Calculated properties

the gas-phase dissociative ionization e⁻ + BCl2(OH2) → BCl(OH2) + Cl⁺ + 2 e⁻ was studied in CCSD(T)//ωB97X-D3(BJ) (remark: not checked against measurements; a ligand is only loosely held, with no true bond), where its thermochemical threshold E_th(0 K) equals 16.40 eV.
Within PBE0-D3(BJ)//ωB97X-D3(BJ), the gas-phase dissociative ionization e⁻ + BClI2 → BI2 + Cl⁺ + 2 e⁻ (remark: not checked against measurements) is found to have a thermochemical threshold E_th(0 K) of 17.87 eV.
Within r²SCAN-D4//ωB97X-D3(BJ), the gas-phase dissociative ionization e⁻ + AlH(iBu) → Al(iBu)⁺ + H + 2 e⁻ (remark: not checked against measurements) is found to have a thermochemical threshold E_th(0 K) of 9.23 eV.
Within ωB97M-V//ωB97X-D3(BJ), e + CrO₂Cl(NH₂) → Cl + CrO₂(NH₂)+ + 2e (dissociative ionization, gas phase) (remark: not checked against measurements) is found to have a thermochemical threshold E_th(0 K) of 12.63 eV.
the gas-phase dissociative ionization e⁻ + PMe2Ph → PMe2 + Ph⁺ + 2 e⁻ was studied in r²SCAN-D4//ωB97X-D3(BJ) (remark: not checked against measurements), where its thermochemical threshold E_th(0 K) equals 11.51 eV.
Within ωB97M-V//ωB97X-D3(BJ), the dissociative (e,2e) ionization of gas-phase SiCl(NH₃) to NH₃⁺ and neutral SiCl (remark: not checked against measurements) is found to have a thermochemical threshold E_th(0 K) of 10.95 eV.
Within B2GP-PLYP-D3(BJ)//ωB97X-D3(BJ), the gas-phase dissociative electron attachment e⁻ + Os(OH)3 → Os(OH)2⁻ + OH (remark: not checked against measurements) is found to have a thermochemical threshold E_th(0 K) of 1.98 eV.
Within PBE0-D3(BJ)//ωB97X-D3(BJ), the gas-phase dissociative electron attachment e⁻ + SiH(OMe)3 → SiH(OMe)2 + OCH3⁻ (remark: not checked against measurements) is found to have a thermochemical threshold E_th(0 K) of 3.52 eV.
the gas-phase dissociative electron attachment e⁻ + NbBr3 → NbBr2⁻ + Br was studied in PBE0-D3(BJ)//ωB97X-D3(BJ) (remark: not checked against measurements; a ground state's spin is unsure), where its thermochemical threshold E_th(0 K) equals 1.99 eV.
Within PBE0-D3(BJ)//ωB97X-D3(BJ), dissociative electron attachment to gas-phase Ru(PF₃)₃ producing Ru(PF₃)₂⁻ and PF₃ (remark: not checked against measurements; a ground state's spin is unsure) is found to have a thermochemical threshold E_th(0 K) of -0.21 eV.
the gas-phase dissociative ionization e⁻ + TiF4(NH3) → TiF4 + NH3⁺ + 2 e⁻ was studied in ωB97M-V//ωB97X-D3(BJ) (remark: not checked against measurements), where its thermochemical threshold E_th(0 K) equals 10.87 eV.
the PF₄ + F⁻ channel of DEA to gaseous PF₅ was studied in r²SCAN-D4//ωB97X-D3(BJ) (remark: not checked against measurements), where its thermochemical threshold E_th(0 K) equals 2.13 eV.
Within B2GP-PLYP-D3(BJ)//ωB97X-D3(BJ), the gas-phase dissociative electron attachment e⁻ + SnMe2(NH2)2 → SnMe2(NH2)⁻ + NH2 (remark: not checked against measurements) is found to have a thermochemical threshold E_th(0 K) of 1.55 eV.
dissociative electron attachment to gas-phase SnF₃(NH₂) producing SnF₃⁻ and NH₂ was studied in r²SCAN-D4//ωB97X-D3(BJ) (remark: not checked against measurements), where its thermochemical threshold E_th(0 K) equals -1.12 eV.
Within r²SCAN-D4//ωB97X-D3(BJ), the gas-phase dissociative electron attachment e⁻ + nPrNH2 → CH3CH2CHNH2 + H⁻ (parent molecule: propylamine) (remark: not checked against measurements) is found to have a thermochemical threshold E_th(0 K) of 2.96 eV.
Within ωB97M-V//ωB97X-D3(BJ), dissociative ionization of gaseous C₂H₅F into CH₃CHF + H⁺ + 2 e⁻ by electron impact (parent molecule: fluoroethane) is found to have a thermochemical threshold E_th(0 K) of 17.63 eV.
Within PBE0-D3(BJ)//ωB97X-D3(BJ), the CoCl + H⁻ channel of DEA to gaseous CoHCl (remark: not checked against measurements) is found to have a thermochemical threshold E_th(0 K) of 2.07 eV.
Within B2GP-PLYP-D3(BJ)//ωB97X-D3(BJ), the gas-phase dissociative electron attachment e⁻ + TeOCl2 → TeCl2⁻ + O (remark: not checked against measurements) is found to have a thermochemical threshold E_th(0 K) of 1.00 eV.
the dissociative (e,2e) ionization of gas-phase SiCl₂(C₂H₄) to C₂H₄⁺ and neutral SiCl₂ was studied in CCSD(T)//ωB97X-D3(BJ) (remark: not checked against measurements), where its thermochemical threshold E_th(0 K) equals 11.39 eV.
the gas-phase ion-pair formation e⁻ + Ge(dmamp)2 → Ge(dmamp)⁺ + dmamp⁻ + e⁻ (dmamp: 1-dimethylamino-2-methyl-2-propoxo) was studied in r²SCAN-D4//ωB97X-D3(BJ) (remark: not checked against measurements), where its thermochemical threshold E_th(0 K) equals 7.29 eV.
Within PBE0-D3(BJ)//ωB97X-D3(BJ), the gas-phase dissociative electron attachment e⁻ + InMe(SMe) → InMe⁻ + SMe (remark: not checked against measurements) is found to have a thermochemical threshold E_th(0 K) of 1.40 eV.
Cl atom loss on electron ionization of gaseous MoH₂Cl₄ leaving a rearranged MoH₂Cl₃⁺ cation and 2 free electrons was studied in r²SCAN-D4//ωB97X-D3(BJ) (remark: not checked against measurements; the neutral has a lower form), where its thermochemical threshold E_th(0 K) equals 10.48 eV.
Within r²SCAN-D4//ωB97X-D3(BJ), the gas-phase dissociative ionization e⁻ + Ru(CO)3(NMe3) → Ru(CO)2(NMe3)⁺ (rearranged) + CO + 2 e⁻ (remark: not checked against measurements) is found to have a thermochemical threshold E_th(0 K) of 8.29 eV.
the gas-phase dissociative ionization e⁻ + Sb(OEt)2 → Sb(OEt) + OEt⁺ (rearranged) + 2 e⁻ was studied in CCSD(T)//ωB97X-D3(BJ) (remark: not checked against measurements), where its thermochemical threshold E_th(0 K) equals 9.22 eV.
Within B2GP-PLYP-D3(BJ)//ωB97X-D3(BJ), dissociative ionization of gaseous AlCl(NH₃) into Al(NH₃) + Cl⁺ + 2 e⁻ by electron impact (remark: not checked against measurements; a structure keeps a stray imaginary mode) is found to have a thermochemical threshold E_th(0 K) of 17.99 eV.
Within B2GP-PLYP-D3(BJ)//ωB97X-D3(BJ), dissociative ionization of gaseous HCNH into HCN + H⁺ + 2 e⁻ by electron impact (parent molecule: iminomethyl radical) (remark: not checked against measurements) is found to have a thermochemical threshold E_th(0 K) of 14.28 eV.
Within r²SCAN-D4//ωB97X-D3(BJ), the gas-phase dissociative electron attachment e⁻ + InCl3(NMe3) → InCl3⁻ + NMe3 (remark: not checked against measurements) is found to have a thermochemical threshold E_th(0 K) of -0.99 eV.
Within CCSD(T)//ωB97X-D3(BJ), the gas-phase ion-pair formation e⁻ + TiF2(NMe2) → TiF2⁺ + NMe2⁻ + e⁻ (remark: not checked against measurements) is found to have a thermochemical threshold E_th(0 K) of 11.28 eV.
the gas-phase dissociative ionization e⁻ + GeMe(vinyl) → Ge(vinyl) + CH3⁺ + 2 e⁻ was studied in B2GP-PLYP-D3(BJ)//ωB97X-D3(BJ) (remark: not checked against measurements), where its thermochemical threshold E_th(0 K) equals 12.51 eV.
Within ωB97M-V//ωB97X-D3(BJ), the gas-phase dissociative electron attachment e⁻ + W(O)Me2 → W(O)Me⁻ + CH3 (remark: not checked against measurements; a ground state's spin is unsure) is found to have a thermochemical threshold E_th(0 K) of 1.92 eV.
Within ωB97M-V//ωB97X-D3(BJ), the gas-phase ion-pair formation e⁻ + ZnCl(Me-amd) → ZnCl⁻ + Me-amd⁺ (rearranged) + e⁻ (Me-amd: N,N'-dimethylacetamidinato) (remark: not checked against measurements) is found to have a thermochemical threshold E_th(0 K) of 9.72 eV.
Within CCSD(T)//ωB97X-D3(BJ), the gas-phase dissociative ionization e⁻ + GaMe(iBu) → GaMe + iBu⁺ (rearranged) + 2 e⁻ (remark: not checked against measurements) is found to have a thermochemical threshold E_th(0 K) of 7.86 eV.